formula & symmetry & system & theory & result \\
\hline
TiMo$_{3}$Co$_{8}$ & #115 & -1% biaxial strain in the (001) plane & EAM (force field) & energy relative to the unstrained cell 1.897 meV/atom; mean in-plane stress, positive in tension -2.371 GPa \\
BiSb (bismuth antimonide) & #11 & - & DFT-PBE & shortest distance from Bi to another atom 3.034 Å \\